First-principles data

We ran HSE06 on the vacancy-hydrogen pair (V_In–Hᵢ) in bixbyite indium sesquioxide (charge -1, spin 1/2, on the In site with 6 O at a mean 2.19 Å, about C1 symmetry, nucleus: In with 6 O at 2.06 to 2.29 Å, 2.29 Å from the atom with the most spin) (remark: this charge is never the stable one; the isotropic part lacks core polarization) and found that its smallest-magnitude principal component of the indium-115 hyperfine interaction is -51.1 MHz, its indium-115 hyperfine tensor eigenvalue with the second-largest absolute value is -52.4 MHz and its A(¹¹⁵In) principal value (largest in magnitude) is -58.0 MHz.
We ran HSE06 on interstitial phosphorus (Pᵢ) in indium(III) phosphide (charge +2, spin 1/2, about C3v symmetry, nucleus: In with 4 P at 2.55 to 2.57 Å, 5.76 Å from the atom with the most spin) (remark: this charge is never the stable one; the isotropic part lacks core polarization) and found that its smallest-magnitude principal component of the indium-115 hyperfine interaction is 24.2 MHz, its indium-115 hyperfine tensor eigenvalue with the second-largest absolute value is 24.2 MHz and its A(¹¹⁵In) principal value (largest in magnitude) is 41.9 MHz.
We ran HSE06 on iron on the gallium site (FeGa) in IGZO in P2/m (Ga and Zn ordered in rows, charge 0, spin 5/2, about Cs symmetry, nucleus: In with 6 O at 2.15 to 2.21 Å, 3.62 Å from the atom with the most spin, mean of 2 alike) (remark: the isotropic part lacks core polarization) and found that its smallest-magnitude principal component of the indium-115 hyperfine interaction is 1.64 MHz, its indium-115 hyperfine tensor eigenvalue with the second-largest absolute value is 1.80 MHz and its A(¹¹⁵In) principal value (largest in magnitude) is 3.72 MHz.